Calculated properties

| Compound | Symmetry | Case | Theory | Remark | DOS within ~0.4 eV of EF [states/eV per atom] |
|---|---|---|---|---|---|
| Al₅MoNbTi | P4/mmm | - | LAK | - | 0.512 |
| L12 InPt₃ | - | Au_Pt center, substitution level 1/24 | DFT-HSE06 | - | 0.545 |
| ScCu9Al2 | C2/m | - | BEEF-vdW | - | 0.466 |
| Mo₄NbTa₂W₂ | C2/m | - | DFT-r2SCAN | - | 0.448 |
| Al₄Ba₂GaSi₃ | P4̄m2 | neutral Ba_Ga center, supercell size: 40 atoms | DFT (LDA) | - | 0.447 |
| CuPd₇ | Fm3̄m | Zn_Cu center, substitution level 1/4 | DFT-PBEsol | doubtful | 1.324 |
| CaCu₆Mg₆ | P6/mmm | neutral Vac_Cu center, supercell size: 39 atoms | DFT-PBEsol | - | 0.415 |
| Au₅Y | F4̄3m | - | DFT-HSE06 | - | 0.439 |